Calculated properties

formula; case; method; remark; result
amorphous InGaZnO4 of low density (5.24 g/cm³); "O atom (neighbours Zn at 1.81 Å (which has 3 O), Ga at 1.84 Å (4 O), In at 2.07 Å (4 O); 2.31 Å from the defect) at an O vacancy (charge +2; the missing O was bonded to 2 In and 2 Zn; nearest metals In at 2.4 Å, Zn at 2.4 Å, Zn at 2.5 Å, In at 2.7 Å and Ga at 3.4 Å), 1 eV broadening, energy scale calibrated to ZnO's measured peak"; r²SCAN with a full core hole; "such values missed their lab check; a learned potential made the glass"; "oxygen K-edge XAS onset (0.25 Mb cross-section threshold) 532.49 eV; centre of gravity of the oxygen K-edge X-ray absorption spectrum over 528–548 eV 538.71 eV; O K-edge XANES peak energy (peak 1 of 3) 533.9 eV; E_peak (O K-edge XAS, 2nd of 3 peaks) 535.7 eV; O K-edge absorption peak energy (3rd of 3 peaks) 546.8 eV"
non-crystalline In–Ga–Zn oxide with [In]:[Ga]:[Zn] = 2:1:3; "O atom (neighbours Zn at 1.91 Å (which has 4 O), Ga at 1.91 Å (4 O), Zn at 1.96 Å (4 O), In at 2.26 Å (6 O); 2.78 Å from the defect) at an O vacancy (charge 0; the missing O was bonded to 2 In and 1 Zn; nearest metals In at 2.0 Å, Zn at 2.3 Å, In at 2.6 Å, Zn at 2.6 Å and In at 3.0 Å), 1 eV broadening, energy scale calibrated to ZnO's measured peak"; LAK with a full core hole on r²SCAN geometries; "such values missed their lab check; a learned potential made the glass; it may ionize in a larger cell"; "oxygen K-edge XAS onset (0.25 Mb cross-section threshold) 532.25 eV; centre of gravity of the oxygen K-edge X-ray absorption spectrum over 528–548 eV 538.82 eV; O K-edge XANES peak energy (peak 1 of 3) 534.6 eV; E_peak (O K-edge XAS, 2nd of 3 peaks) 537.4 eV; O K-edge absorption peak energy (3rd of 3 peaks) 545.5 eV"
non-crystalline In–Ga–Zn oxide with [In]:[Ga]:[Zn] = 2:3:1; mean spectrum of 8 random O atoms, defect-free, quenched sample 3, 1 eV broadening, energy scale calibrated to ZnO's measured peak; LAK with a full core hole on r²SCAN geometries; "such values missed their lab check; a learned potential made the glass"; "oxygen K-edge XAS onset (0.25 Mb cross-section threshold) 532.00 eV; centre of gravity of the oxygen K-edge X-ray absorption spectrum over 528–548 eV 538.60 eV; O K-edge XANES peak energy (peak 1 of 2) 534.0 eV; E_peak (O K-edge XAS, 2nd of 2 peaks) 537.4 eV"
non-crystalline In–Ga–Zn oxide with [In]:[Ga]:[Zn] = 3:1:2; O atom (neighbours Ga at 1.87 Å (which has 4 O), Zn at 1.99 Å (4 O), Zn at 2.14 Å (4 O), Ga at 2.14 Å (5 O)), defect-free, quenched sample 5, 1 eV broadening, energy scale calibrated to ZnO's measured peak; r²SCAN with half a core hole; "such values missed their lab check; a learned potential made the glass"; "oxygen K-edge XAS onset (0.25 Mb cross-section threshold) 532.72 eV; centre of gravity of the oxygen K-edge X-ray absorption spectrum over 528–548 eV 538.64 eV; O K-edge XANES peak energy (peak 1 of 4) 535.1 eV; E_peak (O K-edge XAS, 2nd of 4 peaks) 537.4 eV; O K-edge absorption peak energy (3rd of 4 peaks) 541.9 eV; O K-edge XANES peak energy (peak 4 of 4) 545.8 eV"
amorphous In-Zn oxide (In:Zn = 1:2); O atom (neighbours Zn at 2.01 Å (which has 4 O), Zn at 2.03 Å (4 O), In at 2.21 Å (6 O), In at 2.23 Å (5 O)), defect-free, quenched sample 2, 1 eV broadening, energy scale calibrated to ZnO's measured peak; r²SCAN with a full core hole; "such values missed their lab check; a learned potential made the glass"; "oxygen K-edge XAS onset (0.25 Mb cross-section threshold) 531.34 eV; centre of gravity of the oxygen K-edge X-ray absorption spectrum over 528–548 eV 538.51 eV; O K-edge XANES peak energy (peak 1 of 3) 532.6 eV; E_peak (O K-edge XAS, 2nd of 3 peaks) 538.3 eV; O K-edge absorption peak energy (3rd of 3 peaks) 544.0 eV"
amorphous In-Zn oxide (In:Zn = 1:5); "O atom (neighbours Zn at 2.07 Å (which has 3 O), Zn at 2.11 Å (5 O), Zn at 2.11 Å (4 O), Zn at 2.14 Å (4 O), In at 2.24 Å (6 O); 2.58 Å from the defect) at an O vacancy (charge 0; the missing O was bonded to 4 Zn; nearest metals Zn at 1.7 Å, Zn at 1.7 Å, Zn at 1.8 Å, Zn at 2.4 Å and Zn at 3.2 Å), 1 eV broadening, energy scale calibrated to ZnO's measured peak"; LAK with a full core hole on r²SCAN geometries; "such values missed their lab check; a learned potential made the glass"; "oxygen K-edge XAS onset (0.25 Mb cross-section threshold) 531.89 eV; centre of gravity of the oxygen K-edge X-ray absorption spectrum over 528–548 eV 538.22 eV; O K-edge XANES peak energy (peak 1 of 2) 533.9 eV; E_peak (O K-edge XAS, 2nd of 2 peaks) 537.0 eV"
amorphous In-Ga oxide (In:Ga = 1:5); O atom (neighbours Ga at 1.82 Å (which has 4 O), Ga at 1.89 Å (5 O), Ga at 1.97 Å (6 O)), defect-free, quenched sample 7, 1 eV broadening, energy scale calibrated to ZnO's measured peak; r²SCAN with a full core hole; "such values missed their lab check; a learned potential made the glass"; "oxygen K-edge XAS onset (0.25 Mb cross-section threshold) 532.45 eV; centre of gravity of the oxygen K-edge X-ray absorption spectrum over 528–548 eV 539.10 eV; O K-edge XANES peak energy (peak 1 of 4) 534.6 eV; E_peak (O K-edge XAS, 2nd of 4 peaks) 536.2 eV; O K-edge absorption peak energy (3rd of 4 peaks) 540.7 eV; O K-edge XANES peak energy (peak 4 of 4) 544.5 eV"
non-crystalline In–Ga–Zn oxide with [In]:[Ga]:[Zn] = 2:2:1; "O atom (of a hydroxyl; neighbours Ga at 1.87 Å (which has 4 O), Ga at 2.05 Å (5 O); H at 0.997 Å; 1.0 Å from the defect) at interstitial H (charge +1; as a hydroxyl; nearest metals Ga at 2.2 Å, Ga at 2.5 Å, Ga at 2.7 Å, In at 2.8 Å and Ga at 3.3 Å), 1 eV broadening, energy scale calibrated to ZnO's measured peak"; r²SCAN with a full core hole; "such values missed their lab check; a learned potential made the glass"; "oxygen K-edge XAS onset (0.25 Mb cross-section threshold) 533.83 eV; centre of gravity of the oxygen K-edge X-ray absorption spectrum over 528–548 eV 539.54 eV; O K-edge XANES peak energy (peak 1 of 3) 536.7 eV; E_peak (O K-edge XAS, 2nd of 3 peaks) 538.8 eV; O K-edge absorption peak energy (3rd of 3 peaks) 541.2 eV"
amorphous gallium-zinc oxide (5:1 Ga:Zn); O atom (neighbours Ga at 1.83 Å (which has 4 O), Zn at 1.91 Å (4 O), Ga at 1.91 Å (5 O)), defect-free, quenched sample 3, 1 eV broadening, energy scale calibrated to ZnO's measured peak; r²SCAN with a full core hole; "such values missed their lab check; a learned potential made the glass"; "oxygen K-edge XAS onset (0.25 Mb cross-section threshold) 532.41 eV; centre of gravity of the oxygen K-edge X-ray absorption spectrum over 528–548 eV 538.89 eV; O K-edge XANES peak energy (peak 1 of 3) 534.0 eV; E_peak (O K-edge XAS, 2nd of 3 peaks) 541.5 eV; O K-edge absorption peak energy (3rd of 3 peaks) 543.9 eV"
amorphous indium-gallium oxide (1:1 In:Ga); O atom (neighbours Ga at 1.79 Å (which has 4 O), In at 2.11 Å (5 O), In at 2.12 Å (6 O)), defect-free, quenched sample 5, 1 eV broadening, energy scale calibrated to ZnO's measured peak; LAK with a full core hole on r²SCAN geometries; "such values missed their lab check; a learned potential made the glass"; "oxygen K-edge XAS onset (0.25 Mb cross-section threshold) 531.90 eV; centre of gravity of the oxygen K-edge X-ray absorption spectrum over 528–548 eV 538.43 eV; O K-edge XANES peak energy (peak 1 of 4) 533.6 eV; E_peak (O K-edge XAS, 2nd of 4 peaks) 536.8 eV; O K-edge absorption peak energy (3rd of 4 peaks) 538.5 eV; O K-edge XANES peak energy (peak 4 of 4) 541.4 eV"
non-crystalline In–Ga–Zn oxide with [In]:[Ga]:[Zn] = 2:1:1; "O atom (of a hydroxyl; neighbours Ga at 1.94 Å (which has 4 O), Zn at 2.19 Å (5 O), Zn at 2.31 Å (4 O); H at 0.973 Å; 0.97 Å from the defect) at interstitial H (charge +1; as a hydroxyl; nearest metals Zn at 2.4 Å, Ga at 2.5 Å, In at 2.7 Å, Zn at 2.8 Å and Ga at 3.1 Å), 1 eV broadening, energy scale calibrated to ZnO's measured peak"; r²SCAN with a full core hole; "such values missed their lab check; a learned potential made the glass"; "oxygen K-edge XAS onset (0.25 Mb cross-section threshold) 534.09 eV; centre of gravity of the oxygen K-edge X-ray absorption spectrum over 528–548 eV 539.08 eV; energy of the absorption maximum in the single-peaked O K-edge spectrum 536.3 eV"
non-crystalline In–Ga–Zn oxide with [In]:[Ga]:[Zn] = 1:4:1; O atom (neighbours Ga at 1.81 Å (which has 4 O), Zn at 1.98 Å (4 O), In at 2.08 Å (5 O)), defect-free, quenched sample 4, 1 eV broadening, energy scale calibrated to ZnO's measured peak; r²SCAN with a full core hole; "such values missed their lab check; a learned potential made the glass"; "oxygen K-edge XAS onset (0.25 Mb cross-section threshold) 531.95 eV; centre of gravity of the oxygen K-edge X-ray absorption spectrum over 528–548 eV 538.81 eV; O K-edge XANES peak energy (peak 1 of 3) 533.4 eV; E_peak (O K-edge XAS, 2nd of 3 peaks) 538.7 eV; O K-edge absorption peak energy (3rd of 3 peaks) 543.9 eV"
amorphous indium-gallium oxide (2:1 In:Ga); O atom (neighbours Ga at 1.89 Å (which has 5 O), In at 2.11 Å (5 O), In at 2.27 Å (6 O), In at 2.40 Å (6 O)), defect-free, quenched sample 8, 1 eV broadening, energy scale calibrated to ZnO's measured peak; r²SCAN with a full core hole; "such values missed their lab check; a learned potential made the glass"; "oxygen K-edge XAS onset (0.25 Mb cross-section threshold) 531.91 eV; centre of gravity of the oxygen K-edge X-ray absorption spectrum over 528–548 eV 538.50 eV; O K-edge XANES peak energy (peak 1 of 3) 534.8 eV; E_peak (O K-edge XAS, 2nd of 3 peaks) 536.9 eV; O K-edge absorption peak energy (3rd of 3 peaks) 538.8 eV"
amorphous Ga-Zn oxide (Ga:Zn = 1:5); "O atom (neighbours Ga at 1.84 Å (which has 4 O), Ga at 1.88 Å (4 O), Ga at 1.97 Å (3 O); 3.52 Å from the defect) at an O vacancy (charge 0; the missing O was bonded to 1 Ga and 3 Zn; nearest metals Ga at 1.6 Å, Zn at 1.7 Å, Zn at 2.6 Å, Zn at 2.8 Å and Ga at 3.2 Å), 1 eV broadening, energy scale calibrated to ZnO's measured peak"; r²SCAN with half a core hole; "such values missed their lab check; a learned potential made the glass"; "oxygen K-edge XAS onset (0.25 Mb cross-section threshold) 532.60 eV; centre of gravity of the oxygen K-edge X-ray absorption spectrum over 528–548 eV 539.20 eV; O K-edge XANES peak energy (peak 1 of 3) 534.6 eV; E_peak (O K-edge XAS, 2nd of 3 peaks) 536.9 eV; O K-edge absorption peak energy (3rd of 3 peaks) 540.3 eV"
amorphous In-Zn oxide (In:Zn = 1:1); "O atom (of a hydroxyl; neighbours Zn at 2.18 Å (which has 5 O), In at 2.24 Å (5 O), In at 2.25 Å (5 O); H at 0.986 Å; 0.99 Å from the defect) at interstitial H (charge +1; as a hydroxyl; nearest metals Zn at 2.3 Å, Zn at 2.3 Å, Zn at 2.6 Å, In at 2.6 Å and In at 2.8 Å), 1 eV broadening, energy scale calibrated to ZnO's measured peak"; r²SCAN with half a core hole; "such values missed their lab check; a learned potential made the glass"; "oxygen K-edge XAS onset (0.25 Mb cross-section threshold) 532.72 eV; centre of gravity of the oxygen K-edge X-ray absorption spectrum over 528–548 eV 539.94 eV; O K-edge XANES peak energy (peak 1 of 2) 534.6 eV; E_peak (O K-edge XAS, 2nd of 2 peaks) 540.2 eV"
amorphous indium-zinc oxide (5:1 In:Zn); "O atom (of a hydroxyl; neighbours Zn at 2.04 Å (which has 4 O), In at 2.20 Å (6 O), Zn at 2.25 Å (4 O); H at 0.965 Å; 0.97 Å from the defect) at interstitial H (charge +1; as a hydroxyl; nearest metals Zn at 2.6 Å, In at 2.7 Å, Zn at 2.8 Å, In at 2.9 Å and In at 3.2 Å), 1 eV broadening, energy scale calibrated to ZnO's measured peak"; r²SCAN with a full core hole; "such values missed their lab check; a learned potential made the glass"; "oxygen K-edge XAS onset (0.25 Mb cross-section threshold) 533.31 eV; centre of gravity of the oxygen K-edge X-ray absorption spectrum over 528–548 eV 539.07 eV; O K-edge XANES peak energy (peak 1 of 2) 535.6 eV; E_peak (O K-edge XAS, 2nd of 2 peaks) 545.4 eV"